formula; system; theory; minimum interatomic distance between C of the adsorbed molecule and W of the substrate surface [angstrom]; height of the precursor's Ru relative to the undisturbed layer's topmost non-H atom [angstrom]; net Bader charge of the adsorbed molecule [e]
clean W(110) surface; "tricarbonyl(trimethylenemethane)ruthenium adsorbed on a full inhibitor layer of acetylacetone (enol) (bound by Hacac → C5H7O2* + ½ H2; 2.7 per nm²), less one molecule per cell,, 1.48 nm² supercell"; r²SCAN+rVV10; 2.12; -0.9; -2.91